Simulation summary

## Ag8SeCl6 (R-3, no. 148)
r2SCAN results
m_e*: 0.24 m₀

## Cs2Zn2CrTe4 (C2/m)
r2SCAN+rVV10 results
m_e*: 1.90 m₀

## γ-LiIO3
r2SCAN results
m_e*: 1.40 m₀

## Na2SiAs2 (Ibam, no. 72)
r2SCAN results
m_e*: 0.71 m₀

## Li7MnN4 (P42/nmc)
r2SCAN results
m_e*: 2.00 m₀

## La2AgCuO2Te2 (P-4m2, no. 115)
r2SCAN results
m_e*: 1.30 m₀

## Na2LiVS4 (Pmn21, no. 31)
r2SCAN results
m_e*: 2.80 m₀

## BaSc2Se4 (Cmcm, no. 63)
r2SCAN+rVV10 results
m_e*: 0.53 m₀

## AcAlOsO6 (P312, no. 149)
r2SCAN results
m_e*: 2.90 m₀

## Cs2ReI4Br2 (C2/m, no. 12)
r2SCAN+rVV10 results
m_e*: 7.20 m₀

## K2EuGeSe5 (P21/c)
r2SCAN+rVV10 results
m_e*: 0.87 m₀

## MgZnTe2 (P3m1)
r2SCAN+rVV10 results
m_e*: 0.15 m₀